Simulation summary

Within hybrid DFT (HSE06), the (100) surface plane of cotunnite PbCl2 (#62) (7.7 Å thick) is found to have a theoretical electronic band gap of 4.52 eV. As measured, bulk PbCl2 (orthorhombic, Pnma) has a band gap of 4.86 eV (5 K, from n=1 and n=2 excitons, assumed hydrogenic, exciton series).
Within DFT-LDA, La4AgAl (#123) is found to have a theoretical electronic band gap of 0.00 eV.
Within PET-MAD-S 1.6 (machine-learned potential), a substitutional In impurity at the Al site (In_Al) in Ti3AlB4 (#47) (1 out of 4) is found to have a substitution energy E_sub of 0.95 eV.
The (11-20) surface of In4AlN2As3 (R3m) (5.9 Å film) was studied in hybrid DFT (HSE06), where its theoretical electronic band gap equals 1.03 eV.
A substitutional Cu impurity at the Zn site (Cu_Zn) (next to 1 S and 3 Se) in MgZnSSe (#8) (1 out of 8) was studied in AM05 (remark: doubtful: it includes the strain energy of another functional's geometry), where its substitution energy E_sub equals 1.76 eV.
Within r2SCAN+D3(BJ)-ATM, a substitutional I impurity at the Te site (I_Te) in Li2MgGeTe4 (#82) (1 out of 16) is found to have a theoretical widest band gap in the vicinity of the Fermi level of 0.578 eV and a theoretical highest occupied to lowest unoccupied eigenvalue gap of 0.377 eV.
Within SevenNet-l3i5 (machine-learned potential), a neutral Cs-site vacancy (V_Cs) in CsKIn2I4 (#10) (32-atom cell, μi = μi(pure element)) is found to have an energy of formation of 2.32 eV.
A (110) film of Sc3Ru2Co (about 9 Å thick ({110} on the underlying cubic axes), with Ni for the outermost Co) was studied in DFT (PBEsol), where its mean nearest-neighbour (NN) spacing equals 2.625 Å, its height difference Δz between the highest and lowest atoms equals 6.662 Å and its separation between a replacement atom and the closest atom in the rest of the thin film equals 2.545 Å.
Within GW (G₀W₀@PBEsol), Os4Si3Ge (R3) is found to have a theoretical electronic band gap of 0.80 eV.
Within SevenNet-0 (machine-learned potential), Hf2Zr4Sn2Ge (#38) is found to have a V/N of 22.2 A^3/atom.
Within HSEsol, the (100) surface plane of Ru3Rh (#44) (8.1 Å thick) is found to have a density of electronic states g(E) within roughly 0.2 eV on either side of the Fermi level of 0.953 states/eV per atom.
Within PET-OMat-S (machine-learned potential), the (100) surface plane of Ta2Ni3 (#129) (7.8 Å thick) is found to have a surface energy σ of 2.82 J m⁻².